Calculated properties

DFT (PBEsol) run on monoclinic Ti3Rh6Fe2Co intermetallic in C2/m, No. 12 finished: Co–neighbour distance averaged over the 12 closest atoms = 2.639 Å, Fe–neighbour distance averaged over the 12 closest atoms = 2.653 Å